Calculated properties

Within DFT (PBEsol), randomly placed Ni vacancies in Ni5Al3 (Cmmm, no. 65) (6.2 per 100 lattice sites, or 10% of the Ni sites) (remark: a cell changed shape, which a film might not allow) is found to have a Fermi-level DOS per atom of 0.48 states/(eV atom). Within r2SCAN+rVV10//rev-vdW-DF2, CH3O adsorbed on Si-terminated HfSi(210) (axes b < c < a) (remark: the same calculation in rev-vdW-DF2 missed its lab check) is found to have a ΔE_form with CH4, H2O and H2 gases as the energy reference of -0.28 eV. Within ωB97M-V/SMD//B3LYP-D4, the aqueous cleavage of the Ge-S bond of Ge(OH)3-SGeH3 (a cluster model of sulfur-passivated germanium) by HF with H3O⁺ (3 further explicit waters, etchant at 1 mol/L, its parts already together, associative path) (remark: this method missed its lab check) is found to have an activation free energy at 25 °C (largest rise from the reactants or any earlier minimum) of 69.3 kJ/mol and a log10 of the Eyring rate constant per bond (s⁻¹) at 25 °C and 1 M preassociated etchant of 0.7. Within LAK on r2SCAN geometries, a Ga atom (bonded to 4 O; 2.96 Å from the defect) at interstitial H (charge +1; as a hydroxyl; nearest metals Ga at 2.5 Å, In at 2.7 Å, Zn at 2.7 Å, In at 2.9 Å and Ga at 2.9 Å) in amorphous In-Ga-Zn oxide (In:Ga:Zn = 1:2:1) (remark: such values missed their lab check; a learned potential made the glass; the sign means little, as η is near 1) is found to have a ⁷¹Ga NMR quadrupolar coupling parameter C_Q of 17.0 MHz. An In atom (bonded to 5 O; 3.02 Å from the defect) at an O vacancy holding one H (charge -1; as H on metal; the missing O was bonded to 1 In, 1 Ga and 2 Zn; nearest metals Zn at 1.9 Å, Zn at 2.1 Å, In at 2.7 Å, Ga at 2.7 Å and Zn at 3.1 Å) in non-crystalline InGaZnO4 was studied in HSE06 on r2SCAN geometries (remark: such values missed their lab check, which had only other elements; a learned potential made the glass; metals trap two of the electrons, and in HSE06 such forms are almost never as stable as charge +1), where its ¹¹⁵In quadrupolar coupling constant C_Q equals 251 MHz. Within transition-state theory on rev-vdW-DF2//r2SCAN+rVV10, the reaction N-H* + SiH4 → N-SiH3* + H2 (first ligand exchange) on β-Si3N4(0001) surface with 6.0 NH2/nm² and 6.0 NH/nm² (1.50 nm² cell) (remark: r2SCAN+rVV10 missed its lab check on barriers) is found to have a decadic logarithm of the rate per available site in 1/s, from the gas phase over the barrier, at 1 Torr and 100 °C of -13.8, a decadic logarithm of the rate per available site in 1/s, from the gas phase over the barrier, at 1 Torr and 200 °C of -10.4, a decadic logarithm of the rate per available site in 1/s, from the gas phase over the barrier, at 1 Torr and 300 °C of -8.1, a decadic logarithm of the rate per available site in 1/s, from the gas phase over the barrier, at 1 Torr and 400 °C of -6.6, a log10 k_ads→TS (k in s⁻¹) at 100 °C of -6.2 and a log10 k_ads→TS (k in s⁻¹) at 200 °C of -2.5. A Cl atom (in BCl2; bonded to B, and to Ru of the surface) of reacted BCl3 (split into BCl2 (on O and Ru) and Cl (on Ru)) on (2×2)-O/Ru(0001) (0.25 ML, hcp hollow) (coverage 0.99 per nm²) was studied in r2SCAN+rVV10 (remark: other products may be lower), where its d_Cl-B equals 1.87 Å, its Cl–Ru bond length to the surface equals 2.47 Å and its Δz above the uppermost heavy atom of the adsorbate-free surface equals 1.3 Å. Within rev-vdW-DF2 on r2SCAN+rVV10 geometries, one Mg atom on free-standing monolayer 1T-ZrS2 with one S vacancy in the upper face (remark: the same calculation in r2SCAN+rVV10 missed its lab check) is found to have an energy at the penetration transition state, referenced to the free atom of 0.60 eV and an energy of the penetration transition state referenced to the adatom on the pristine sheet of 2.31 eV. Within r2SCAN+rVV10, the reaction Si2H6(g) → SiH3* + SiH3* (dissociative adsorption) at the two atoms of one dimer (bare Si and bare Si) on otherwise H-saturated Si(001)(2×1) (2.36 nm² cell) is found to have a Si-Si distance at the transition state (a bond that the reaction forms, shorter of two) of 2.54 Å, a Si-Si distance at the transition state (a bond that the reaction forms, longer of two) of 2.94 Å, a d(Si–Si) at the TS (bond cleaved) of 2.41 Å and a lower bound on the imaginary vibrational wavenumber of the transition state of 192 cm^-1. the dipolar dissociation (DD) channel e⁻ + GeF2Br2 → Br⁻ + [GeF2Br]⁺ + e⁻ (gas phase) was studied in ωB97M-V//ωB97X-D3(BJ) (remark: not checked against measurements), where its thermochemical reaction threshold ΔE(0 K) equals 9.13 eV. Within r2SCAN meta-GGA, the Σ77 (8-23)[11-2] symmetric tilt grain boundary in fcc Al (remark: this method missed its lab check) is found to have a GBE of 0.577 J/m2 and a V_xs/A of 0.35 Å. A C atom (in C5H7O2; bonded to 3 H and C; one of 2 alike) of reacted acetylacetone (enol) (split into C5H7O2 (on Hf) and H (on O)) on bare monoclinic HfO2(-111) (coverage 0.76 per nm²) was studied in PBEsol ΔSCF on r2SCAN+rVV10 geometries (remark: its lab check passed, but had no case like this; other products may be lower), where its C 1s XPS binding energy referred to the vacuum level of the surface before adsorption and calibrated to a single measured peak equals 290.22 eV. Within harmonic transition-state theory on rev-vdW-DF2, the reaction Ti(N(CH3)2)Cl* → TiCl* + N(CH3)2* on Si-terminated C54-TiSi2(111) (remark: this method missed its lab check on barriers) is found to have a log10 k_fwd (s⁻¹) at 200 °C of 11.2, a log10 k_fwd (s⁻¹) at 300 °C of 11.5, a log10 k_fwd (s⁻¹) at 400 °C of 11.7 and a log₁₀(k_−1/s⁻¹), reverse step, per site with θ = 1 for each reacting adsorbate, T = 300 °C of 11.4. A Ga atom (bonded to 4 O at 1.78 to 1.88 Å) in a-InGaZnO (In:Ga:Zn = 1:3:6) (defect-free, quenched sample 2) was studied in r2SCAN meta-GGA (remark: such values missed their lab check; a learned potential made the glass), where its ⁷¹Ga NMR quadrupolar coupling parameter C_Q equals -19.3 MHz and its asymmetry parameter of the nuclear quadrupole interaction equals 0.56. Ni–ligand bond scission in Ni(CH3NC(CH2)NCH3)* forming Ni* and CH3NC(CH2)NCH3* on NiSi2(111) with Si termination was studied in r2SCAN+rVV10//rev-vdW-DF2 (remark: this method puts whole depositions too far uphill), where its ΔE_r (each adsorbed species calculated separately) equals -0.39 eV. the gas-phase dissociation WOCl4(SMe2) → WOCl3(SMe2) + Cl was studied in PBE0-D3(BJ)//ωB97X-D3(BJ) (remark: not checked against measurements), where its bond dissociation energy (BDE) at 0 K equals 2.39 eV. Within scalar-relativistic ωB97M-V, an isolated pair of neutral Sc and In atoms (lowest electronic state found, head-on collision, by centre-of-mass energy) (remark: not checked against measurements) is found to have a closest-approach distance at 1 eV of 2.239 Å, a closest-approach distance at 3 eV of 2.033 Å, a closest-approach distance at 10 eV of 1.722 Å, a closest-approach distance at 30 eV of 1.427 Å, a closest-approach distance at 100 eV of 1.105 Å and a closest-approach distance at 300 eV of 0.836 Å. one Ge atom in Ta(110) (substitutional site, top surface layer) was studied in RPBE on rescaled rev-vdW-DF2 geometries (remark: the same calculation in rev-vdW-DF2 missed its lab check on pure metals), where its substitutional formation energy E_form (Ge supplied by solid germanium, Ta removed to solid tantalum) equals -1.18 eV and its segregation energy relative to the equivalent site 4.6 Å below the surface (negative if this site is favored) equals -0.90 eV. Within r2SCAN+rVV10 with HSE06 band edges + a hydrogenic model with r2SCAN's band mass, interstitial K in α-SnO (P4/nmm) (remark: an unsure finite-size correction; a lower state may be missing; this method missed its lab check) is found to have a (0/+1) level relative to the valence band maximum of 0.26 eV and a (0/+1) level's depth below the conduction band minimum of 0.01 eV. Within DFT-LDA, antipolar orthorhombic (Pbca) ZrO2 with Al on 6.25% of the cation sites and compensating vacancies on 1.56% of the O sites (clamped to the polar phase's (001) plane at -2% biaxial strain, in its own lowest orientation, one quasi-random Zr30Al2O63 cell) (remark: not checked against measurements) is found to have a ΔE vs. polar Pca21 film of -21.3 meV per formula unit. magnesium-doped Hf0.5Zr0.5O2, monoclinic P21/c polymorph, 6.25% cation-site substitution, 3.12% of O sites vacant as compensation (stress-free, one quasi-random Hf15Zr15Mg2O62 cell) was studied in HSE06 on r2SCAN+rVV10 geometries (remark: not checked against measurements), where its calculated bandgap (counting any defect levels) equals 5.24 eV. A free-standing 0.95 nm diameter [110] nanowire of tantalum arsenide (I4_1md, no. 109) (20 atoms per repeat, as Ta10As10) was studied in r2SCAN meta-GGA (remark: partly reconstructed from the ideal cut), where its average bond length change upon relaxation from the ideal cut equals 7.9 % and its maximum internuclear distance across the wire equals 8.1 Å. a free-standing (110) film of 11 cation layers cut from zinc blende (F-43m) GaN (indexed on a 4.5 × 4.5 × 4.5 Å cell, bare) was studied in one-shot HSE06 on r2SCAN+rVV10 orbitals and geometries (remark: not checked against measurements), where its surface energy γ (mean of both faces) equals 1.94 J/m2, its relative energy (bulk P63mc wurtzite taken as zero) equals 332.9 meV per cation and its energy of the crystal that it was cut from relative to the bulk wurtzite (P63mc) phase equals 17.9 meV per cation. SiHOC(CH3)(CHC(CH3)(O))_ad → acac_ad + SiH_ad on RhSi(011) (MnP prototype, Si termination, b < a < c) (acac: acetylacetonate) was studied in r2SCAN+rVV10//rev-vdW-DF2 (remark: not checked against measurements), where its ΔE_r (each adsorbed species calculated separately) equals 0.99 eV.